[DD-RSH-CAM] Dy2O3 [Ia-3], As on O's site: nearest-neighbour distance d_NN of As (neighbour: Dy), charge -1 = 2.54 Å, As dopant offset from the lattice site at q = -1 = 0.73 Å